Calculated properties

TiSnSe4 [Pmn21], sheet, 2 layers by rVV10 -> cleavage energy 0.40 J/m^2
CdHgTe2 [P3m1], (11-20) surface, 4.6 Å film by PBEsol -> γ_surf 0.18 J/m^2
rhombohedral ordered Sn₀.₅Ge₀.₅S₀.₅Te₀.₅ [R3m] by PBEsol -> cell volume per atom 24.9 Å^3/atom
cubic Si₄Ge₃C [P-43m] by PBEsol -> cell volume per atom 18.1 Å^3/atom
monoclinic ordered Pt₂Ge₀.₅Si₀.₅ [C2/m], neutral Pt_Si, 24-site supercell, all Δμ = 0 relative to the elemental phases by r2SCAN (remark: doubtful: it includes the strain energy of another functional's geometry) -> formation energy 3.70 eV
trigonal ordered Ga₀.₅Al₀.₅N(11-20) slab [P3m1], 6.3 Å thick film by PBE+D3 -> E_vac − E_CBM 3.58 eV
rhombohedral Cu₄NiCo [R-3m], neutral Ni_Co, 24-atom supercell by PBEsol -> density of states within about 0.4 eV of the Fermi energy 0.957 states/eV per atom, spin polarisation near the Fermi level -37.18 %, total magnetic moment per cell 4.236 Bohr magnetons, largest local spin magnetic moment μ_spin 1.410 Bohr magnetons
Zr2CAl MAX phase [P63/mmc], (10-10) surface, 11.4 Å film by PBEsol -> work function 3.76 eV
rhombohedral TaScC₂ [R-3m], Ti_Ta, 1 of 7 replaced by PBE -> density of states within about 0.4 eV of the Fermi energy 0.180 states/eV per atom
cubic Rh₂Sr [Fd-3m], neutral V_Sr, 24-atom host supercell, Sr-rich regime by PBEsol (remark: doubtful) -> formation energy 3.09 eV
rhombohedral SnZnAsSb(11-20) slab [R3m], 4.3 Å thick film by rev-vdW-DF2 (remark: doubtful: it includes the strain energy of another functional's geometry) -> γ_surf 0.49 J/m^2
monoclinic antimony(III) sulfide [C2/m], free-standing 2D crystal, thickness of 3 layers by RPBE+D3 (remark: doubtful) -> VBM depth below vacuum 5.50 eV
orthorhombic TaTiSi₄(110) slab [F222], 4.1 Å thick film by r2SCAN -> work function 4.06 eV
ReNa₂I₆, free-standing 2D crystal by HSE06 -> calculated E_gap 2.38 eV
Ga2TeS, sheet by LDA (remark: doubtful) -> VBM depth below vacuum 5.62 eV
rhombohedral InBiSe₃ [R3m], free-standing 2D crystal, thickness of 2 layers by HSE06@PBE -> calculated min. direct gap 1.450 eV
trigonal GeSiCSn(11-20) slab [P3m1], 3.7 Å thick film by PBE -> calculated E_gap 0.75 eV
orthorhombic ZnRuB₄(110) slab [Pmm2], 7.3 Å thick film by PBE -> mean NN distance 1.832 Å, distance between the top and bottom atomic planes of the slab 5.566 Å, shortest interatomic distance 1.618 Å
B2 ruthenium monosilicide(110) slab, 8.3 Å thick film by PW91 (remark: doubtful: it includes the strain energy of another functional's geometry) -> γ_surf 1.67 J/m^2
Co [Fm-3m], (001) surface, 7.0 Å film by PW91 (remark: doubtful: it includes the strain energy of another functional's geometry) -> γ_surf 2.49 J/m^2 [measured: Co (Fm-3m): mean surface energy 2.282 J/m² (high temperature, near melting point)]
monoclinic ordered Hf₀.₈Zr₀.₂C(100) slab [C2/m], 4.7 Å thick film by PBEsol -> calculated E_gap 0.00 eV
trigonal Ga₂NAs(11-20) slab [P3m1], 7.3 Å thick film by rSCAN -> E_vac − E_CBM 4.51 eV
YLu3O3S3 [Pm] by PBEsol -> mass per unit volume 7.068 g cm⁻³, mean NN distance 2.326 Å, a-axis lattice constant 6.396 Å, b 3.708 Å, c-axis length 7.533 Å, angle between the a and c axes of the conventional cell 94.60 deg
orthorhombic ordered Sn₀.₅Si₀.₅O₂(010) slab [Cmmm], 12.9 Å thick film by PBEsol -> calculated E_gap 1.50 eV
cubic ordered In₀.₇₅Ga₀.₂₅P [P-43m] by WC -> reciprocal of the direction-averaged inverse hole effective mass 0.141 mₑ
rhombohedral TaYC₂(11-20) slab [R-3m], 4.9 Å thick film by PBE -> density of states within about 0.2 eV of the Fermi energy 0.497 states/eV per atom
cubic perovskite cesium calcium chloride [Pm-3m], Na_Ca, 1 of 7 replaced by vdW-DF-cx (remark: doubtful: it includes the strain energy of another functional's geometry) -> ΔE_sub 4.86 eV
monoclinic Pt₃RuZr₄Si₄ [Pm], As_Si (site 2 of 4), 1 of 8 replaced by PBE -> density of states within about 0.4 eV of the Fermi energy 0.471 states/eV per atom
LiAg3Mg2C4O12 [P1] by HSE06@PBE -> calculated E_gap 3.65 eV
SbTiNbO6 [P-1], N substituting for O (site 4 of 6), 4.17% N by r2SCAN -> a-axis lattice constant 4.858 Å, b 5.526 Å, c-axis length 8.669 Å, average of the 3 shortest interatomic distances from the doping site 2.078 Å, change in average atomic volume 0.863 %
WC-type MoN [P-6m2], (11-20) surface, 4.3 Å film by PBEsol -> work function 4.16 eV [measured: MoN (phase not stated): work function 5.33 eV (capacitor top electrode material)]
trigonal AlNbTiC(11-20) slab [P-3m1], 4.6 Å thick film by PBE -> work function 3.66 eV